Ti$_{2}$AlC (0001) on NaI (100) by r2SCAN+rVV10 -> shortest distance across 2.81 Å, interface dipole 2.93 eV
film of Cr$_{2}$AlC (0001) on ScAl$_{3}$N$_{4}$ (010) [wurtzite (11-20)] by r2SCAN+rVV10 with HSE06 band edges (remark: this method failed a lab check: a barrier's change between two metals on one substrate) -> electron barrier 2.63 eV, hole barrier 2.41 eV
film of Ni$_{2}$B (101) on LuNbO$_{4}$ (110), fit 2 by r2SCAN+rVV10 with HSE06 band edges (remark: this method failed a lab check: a barrier's change between two metals on one substrate) -> electron barrier 2.09 eV, hole barrier 3.12 eV
film of MgI$_{2}$ (0001) on PbBi$_{2}$S$_{4}$ (100) by r2SCAN+rVV10 with HSE06 band edges -> valence offset (film less substrate) -1.21 eV, conduction offset (film less substrate) 1.65 eV
P63/mmc CrSb(10-11) on Pm-3m TlBr(110), fit 2 by r2SCAN+rVV10 (remark: this method failed a lab check: work of separation) -> work of separation 1.04 J/m²
Fe (110) on AlAs (110) by r2SCAN+rVV10 -> shortest distance across 2.43 Å, interface dipole 0.602 eV
TiSi$_{2}$/CdS (10$\bar{1}$0) metal-semiconductor junction by DFT-r2SCAN -> interface energy 0.583 J/m²
Ir$_{4}$Si$_{5}$ (100) on Mg (0001) by r2SCAN+rVV10 -> work of separation 2.22 J/m², shortest distance across 2.55 Å, contact potential 0.797 eV
film of tetragonal GeO$_{2}$ (100) on LiNbO$_{3}$ (11$\bar{2}$0) by r2SCAN+rVV10 with HSE06 band edges -> valence offset (film less substrate) 0.894 eV, conduction offset (film less substrate) -0.392 eV
monoclinic MoO$_{2}$ (10$\bar{1}$) on cubic CdSe (110) by r2SCAN+rVV10 -> shortest distance across 2.19 Å, interface dipole -0.123 eV
film of GaAs (110) on ZnSiAs$_{2}$ (101), fit 2 by r2SCAN+rVV10 with HSE06 band edges -> valence offset (film less substrate) -0.322 eV, conduction offset (film less substrate) -0.710 eV
Au (001) on NaCl (001) by r2SCAN+rVV10 with HSE06 band edges -> electron barrier 3.43 eV
Y3TaO7 (C2221) by DFT-r2SCAN -> bulk modulus 148 GPa
Pt(111) on LiTaO3(10−10) (lithium niobate structure) by r2SCAN+rVV10 (remark: this method failed a lab check: a work of adhesion's change between two substrates) -> work of separation 1.24 J/m², work of adhesion (at most twice the metal's surface energy) 1.24 J/m², contact angle 114 degrees
germanium tetrafluoride (I$\bar{4}$3m, no. 217) by r2SCAN+rVV10 -> net magnetic moment 0.00 μB/atom
Mo$_{2}$B (001) on SnO (001) by r2SCAN+rVV10 -> shortest distance across 2.69 Å, interface dipole 1.26 eV
film of ilmenite-type CaSnO$_{3}$ (10$\bar{1}$4) on CuInS$_{2}$ (110), fit 2 by r2SCAN+rVV10 with HSE06 band edges -> valence offset (film less substrate) -2.54 eV, conduction offset (film less substrate) 1.08 eV
GaS on HfNCl by r2SCAN+rVV10 with HSE06 band edges (remark: this method failed a lab check: barrier for holes) -> hole barrier from the lower sheet into the upper -0.677 eV
film of TbMg (110) on CaF$_{2}$ (110) by r2SCAN+rVV10 with HSE06 band edges (remark: this method failed a lab check: a barrier's change between two metals on one substrate; 4f levels left out) -> electron barrier 1.49 eV, hole barrier 8.00 eV
NaH (100) on SnO$_{2}$ (110), fit 2 by r2SCAN+rVV10 -> work of separation 1.41 J/m², shortest distance across 1.86 Å, interface dipole -2.06 eV
CdIn2GeN4 (I-42m) by DFT-r2SCAN -> density 6.83 g/cm³, energy above competing phases 13 meV/atom, cohesive energy 3.70 eV/atom
Cmcm NbB(001) on Fm-3m CaO(100) by r2SCAN+rVV10 (remark: this method failed a lab check: work of separation) -> work of separation 1.25 J/m²
RuO$_{2}$ (100) on KBiS$_{2}$ (10$\bar{1}$4) by r2SCAN+rVV10 -> shortest distance across 2.20 Å, interface dipole 1.55 eV
Fm-3m La(111) on Fm-3m TiC(100) by r2SCAN+rVV10 -> work of separation 2.44 J/m², shortest distance across 2.56 Å, contact potential -1.27 eV
Pm-3m SrMg(100) on R-3m RbSmO2(10-14), fit 3 by r2SCAN+rVV10 with HSE06 band edges (remark: this method failed a lab check: a barrier's change between two metals on one substrate; 4f levels left out) -> electron barrier 1.10 eV, hole barrier 3.78 eV
Sr2Nb2O7 (Fd-3m) by DFT-r2SCAN -> density 5.20 g/cm³, energy above competing phases 75 meV/atom, cohesive energy 6.43 eV/atom; vs measured: Sr2Nb2O7 (Cmc21): density = 5.1 g/cm³ (X-ray density)
Ir$_{2}$P (111) on ZnO (0001)A by r2SCAN+rVV10 (remark: this method failed a lab check: work of separation) -> work of separation 1.85 J/m²
SiSe$_{2}$ (110) on KAlF$_{4}$ (001) by r2SCAN+rVV10 -> work of separation 0.182 J/m², shortest distance across 2.86 Å, interface dipole 0.496 eV
KBr (100) on hexagonal CdS (10$\bar{1}$0) by r2SCAN+rVV10 -> work of separation 0.313 J/m², shortest distance across 2.85 Å, interface dipole -1.53 eV
film of CaMgC$_{2}$O$_{6}$ (21$\bar{3}$4) on InS (010) by r2SCAN+rVV10 with HSE06 band edges -> valence offset (film less substrate) -2.29 eV, conduction offset (film less substrate) 3.02 eV
Zr (0001) on Li$_{3}$As (0001) by r2SCAN+rVV10 -> shortest distance across 2.67 Å, interface dipole 2.55 eV
interface of ZnTe with CdMgSe (Cd content 75%) on a (001) ZnTe substrate by HSE06 + SOC -> electron barrier from the first layer into the second -1.13 eV, hole barrier from the first layer into the second 0.983 eV, computed first layer's gap 1.99 eV, computed second layer's gap 1.84 eV